First-principles data

## Ca₄Ir(001) surface (space group I4₁/amd, No. 141), outermost layer 2 Ca, subsurface Ir
DFT-r2SCAN results
vertical relaxation of surface calcium (negative towards the centre of the slab): -0.08 angstrom

## Sc4ZrO (space group C2/c), (100) surface, ending in half a plane of Sc over O and, on the other side, ending in half a plane of Sc over Sc and Zr
DFT-r2SCAN results
average surface energy: 1.41 J/m²
tensile surface stress averaged over both faces and all in-plane directions: 0.4 N/m